- ZnCuPt₂ (R3̄m, rhombohedral), (112̄0) surface plane, film 4.1 angstroms in thickness: optB88-vdW density of states N(E) averaged over approximately EF ± 0.2 eV 0.929 states/eV per atom
- PdHf₂H₂ (I4/mmm, tetragonal): r2SCAN+SOC density of states N(E) averaged over approximately EF ± 0.2 eV 0.652 states/eV per atom
- half-Heusler PdMgSb: r2SCAN+SOC density of states N(E) averaged over approximately EF ± 0.2 eV 0.391 states/eV per atom, mean Fermi speed 8.302 10⁵ m/s
- AlGa₄N₂As₃ (R3m, rhombohedral): BEEF-vdW density of states N(E) averaged over approximately EF ± 0.2 eV 0.073 states/eV per atom
- V4ZnGeC2 (P-6m2), (11-20) surface, 5.9 Å film: r2SCAN density of states N(E) averaged over approximately EF ± 0.2 eV 0.759 states/eV per atom
- RuNi5 (Pmmn), (010) surface, 15.0 Å film: HSE06 density of states N(E) averaged over approximately EF ± 0.2 eV 0.176 states/eV per atom, electron spin polarization in an energy window around EF -2.09 %, largest single-site spin moment (m_max) 1.920 Bohr magnetons
- Ni₃CoSc₄ (P4/mmm, tetragonal), (1 1 0) surface plane, film 11.0 angstroms in thickness: WC (remark: doubtful) density of states N(E) averaged over approximately EF ± 0.2 eV 0.716 states/eV per atom
- W₂VCN₂ (P6̄m2, hexagonal): r2SCAN density of states N(E) averaged over approximately EF ± 0.2 eV 0.340 states/eV per atom
- W₃Ta₂, (001)-cut slab, thickness ≈ 8 Å, indexed as {100} in the underlying cubic cell, Nb substituted for the outermost W: HSE12s density of states N(E) averaged over approximately EF ± 0.2 eV 0.941 states/eV per atom
- Nb₂HfN (P4/nmm, tetragonal): r2SCAN density of states N(E) averaged over approximately EF ± 0.2 eV 0.767 states/eV per atom
- TiZrGe (P6̄2m, hexagonal), (101̄0) surface plane, film 18.3 angstroms in thickness: r2SCAN density of states N(E) averaged over approximately EF ± 0.2 eV 0.787 states/eV per atom
- Ti3W2Zn, (110) film, about 9 Å thick, with Zr for the outermost Ti: BLYP density of states N(E) averaged over approximately EF ± 0.2 eV 1.090 states/eV per atom
- AgPd₂Ti₂, (100)-cut slab, thickness t ≈ 15 Å (ordered-cell indices), Ni substitution at the outermost Pd sites: HSE06 density of states N(E) averaged over approximately EF ± 0.2 eV 0.444 states/eV per atom, electron spin polarization in an energy window around EF 4.88 %, largest single-site spin moment (m_max) 1.107 Bohr magnetons
- AlGaMn₄ (Cmmm, orthorhombic), (1 0 0) surface plane, film 3.9 angstroms in thickness: PBEsol (remark: doubtful) density of states N(E) averaged over approximately EF ± 0.2 eV 0.890 states/eV per atom, electron spin polarization in an energy window around EF -2.68 %, largest single-site spin moment (m_max) 1.066 Bohr magnetons
- Zn₂MnN₃ (Cmc2₁, orthorhombic), (1 1 0) surface plane, film 9.4 angstroms in thickness: PBEsol (remark: not the ground state) density of states N(E) averaged over approximately EF ± 0.2 eV 0.348 states/eV per atom, electron spin polarization in an energy window around EF 35.03 %
- CuIr₂Sc₃ (Cmmm, orthorhombic), (1 0 0) surface plane, film 9.1 angstroms in thickness: HSE06 density of states N(E) averaged over approximately EF ± 0.2 eV 0.499 states/eV per atom
- CoZr₂Si₂ (C2/m, monoclinic): r2SCAN+rVV10 density of states N(E) averaged over approximately EF ± 0.2 eV 0.666 states/eV per atom
- NiSi (nickel monosilicide) (P4/mmm, tetragonal): LDA density of states N(E) averaged over approximately EF ± 0.2 eV 0.442 states/eV per atom, mean Fermi speed 4.586 10⁵ m/s
- NbCoGe₂ (P4/nmm, tetragonal): BEEF-vdW density of states N(E) averaged over approximately EF ± 0.2 eV 0.553 states/eV per atom
- HfTiCu (P4/nmm): HSE06 density of states N(E) averaged over approximately EF ± 0.2 eV 0.366 states/eV per atom
- Y₃AsS₂ (P3̄m1, trigonal), (112̄0) surface plane, film 3.9 angstroms in thickness: r2SCAN (remark: doubtful) density of states N(E) averaged over approximately EF ± 0.2 eV 0.681 states/eV per atom
- Zr₇Hf₂ (P6̄2m, hexagonal): HSE12s density of states N(E) averaged over approximately EF ± 0.2 eV 0.868 states/eV per atom
- CoSeS (P3m1, trigonal), isolated sheet, 1L: LDA density of states N(E) averaged over approximately EF ± 0.2 eV 0.507 states/eV per atom
- PdPt₄Ti₅ (P4/mmm, tetragonal), (1 1 0) surface plane, film 3.9 angstroms in thickness: PBEsol density of states N(E) averaged over approximately EF ± 0.2 eV 1.733 states/eV per atom